Simulation summary

[r2SCAN+rVV10] Zr(NMe2)4 adsorbed on GaN(0001), with NH2 on three in four of the top Ga atoms and NH3 on the rest, non-dissociative adsorption, θ = 0.95 nm⁻² (remark: the slab has an unscreened polarization field): deformation energy of the surface = 0.02 eV, distortion energy of the adsorbate, E_dist,ads = 0.27 eV, interaction energy of the deformed adsorbate and surface = -1.07 eV, change in nonlocal dispersion energy on adsorption = -0.72 eV
[r2SCAN+rVV10] TaCl5 adsorbed on fluorinated bixbyite Y2O3(111) with 3.1 bridging F per nm², non-dissociative adsorption, θ = 0.52 nm⁻²: deformation energy of the surface = 1.66 eV, distortion energy of the adsorbate, E_dist,ads = 1.70 eV, interaction energy of the deformed adsorbate and surface = -6.60 eV, change in nonlocal dispersion energy on adsorption = -0.56 eV, change in zero-point vibrational energy on adsorption = 0.02 eV, largest harmonic wavenumber of the adsorbed species = 375 cm^-1
[r2SCAN+rVV10] W(CO)6 on anatase TiO2(101) with a fluorinated surface of 5.2 terminal F and 5.2 bridging F per nm², non-dissociative adsorption, θ = 0.86 nm⁻² (remark: the gap nearly closes, so it's sensitive to the cell and method): deformation energy of the surface = 0.02 eV, distortion energy of the adsorbate, E_dist,ads = 0.01 eV, interaction energy of the deformed adsorbate and surface = -0.54 eV, change in nonlocal dispersion energy on adsorption = -0.38 eV
[r2SCAN+rVV10] Ru(EtCp)2 adsorbed on bare GaAs(110), non-dissociative adsorption, θ = 0.74 nm⁻²: deformation energy of the surface = 0.08 eV, distortion energy of the adsorbate, E_dist,ads = 0.07 eV, interaction energy of the deformed adsorbate and surface = -1.00 eV, change in nonlocal dispersion energy on adsorption = -0.61 eV
[r2SCAN+rVV10] EtCOOH adsorbed on bare monoclinic HfO2(-111), non-dissociative adsorption, θ = 0.76 nm⁻² (remark: at best metastable, as a reacted form is lower in r2SCAN+rVV10; a bond of the surface opens): deformation energy of the surface = 1.65 eV, distortion energy of the adsorbate, E_dist,ads = 2.48 eV, interaction energy of the deformed adsorbate and surface = -6.19 eV, change in nonlocal dispersion energy on adsorption = -0.40 eV
[r2SCAN+rVV10] BCl3 on hydroxylated α-Al2O3(1-102) (4.1 terminal OH, 4.1 bridging OH per nm²), non-dissociative adsorption, θ = 0.82 nm⁻²: deformation energy of the surface = 1.06 eV, distortion energy of the adsorbate, E_dist,ads = 1.71 eV, interaction energy of the deformed adsorbate and surface = -4.66 eV, change in nonlocal dispersion energy on adsorption = -0.37 eV, change in zero-point vibrational energy on adsorption = 0.04 eV, largest harmonic wavenumber of the adsorbed species = 1031 cm^-1
[r2SCAN+rVV10] W(NtBu)2(NMe2)2 adsorbed on Ge(100)-(2×1), with one Cl on each dimer atom, non-dissociative adsorption, θ = 0.39 nm⁻² (remark: the gap nearly closes, so it's sensitive to the cell and method): deformation energy of the surface = 0.01 eV, distortion energy of the adsorbate, E_dist,ads = 0.03 eV, interaction energy of the deformed adsorbate and surface = -0.67 eV, change in nonlocal dispersion energy on adsorption = -0.49 eV
[r2SCAN+rVV10] NF3 on the bare (10-10) surface of wurtzite ZnO, non-dissociative adsorption, θ = 0.75 nm⁻² (remark: at best metastable, as a reacted form is lower in r2SCAN+rVV10): deformation energy of the surface = 0.02 eV, distortion energy of the adsorbate, E_dist,ads = 0.02 eV, interaction energy of the deformed adsorbate and surface = -0.46 eV, change in nonlocal dispersion energy on adsorption = -0.18 eV, change in zero-point vibrational energy on adsorption = 0.03 eV, largest harmonic wavenumber of the adsorbed species = 1065 cm^-1
[r2SCAN+rVV10] RuO4 on the hydroxylated (111) surface of cubic bixbyite In2O3, 3.4 bridging OH nm⁻², non-dissociative adsorption, θ = 0.56 nm⁻²: deformation energy of the surface = 0.10 eV, distortion energy of the adsorbate, E_dist,ads = 0.36 eV, interaction energy of the deformed adsorbate and surface = -1.56 eV, change in nonlocal dispersion energy on adsorption = -0.38 eV, change in zero-point vibrational energy on adsorption = 0.02 eV, largest harmonic wavenumber of the adsorbed species = 943 cm^-1
[r2SCAN+rVV10] Ti(OiPr)4 adsorbed on hydroxylated β-Ga2O3(010), with 5.8 terminal OH and 5.8 bridging OH per nm², non-dissociative adsorption, θ = 0.49 nm⁻²: deformation energy of the surface = 1.00 eV, distortion energy of the adsorbate, E_dist,ads = 0.99 eV, interaction energy of the deformed adsorbate and surface = -3.99 eV, change in nonlocal dispersion energy on adsorption = -0.99 eV
[r2SCAN+rVV10] HNMe2 adsorbed on α-quartz SiO2(10-10) with 7.6 vicinal silanols per nm², non-dissociative adsorption, θ = 0.76 nm⁻² (remark: at best metastable, as a reacted form is lower in r2SCAN+rVV10): deformation energy of the surface = 0.80 eV, distortion energy of the adsorbate, E_dist,ads = 0.03 eV, interaction energy of the deformed adsorbate and surface = -1.70 eV, change in nonlocal dispersion energy on adsorption = -0.20 eV
[r2SCAN+rVV10] SiH3(NiPr2) on 2×1-reconstructed Si0.5Ge0.5(100) with both atoms of each dimer capped by one Cl, non-dissociative adsorption, θ = 0.82 nm⁻² (remark: one random arrangement of the alloy; at best metastable, as a reacted form is lower in r2SCAN+rVV10): deformation energy of the surface = 0.00 eV, distortion energy of the adsorbate, E_dist,ads = 0.00 eV, interaction energy of the deformed adsorbate and surface = -0.42 eV, change in nonlocal dispersion energy on adsorption = -0.32 eV